DFT results

With HSE06, we obtain for CuAlSiTe4 [I-4] a theoretical energy gap of 1.79 eV.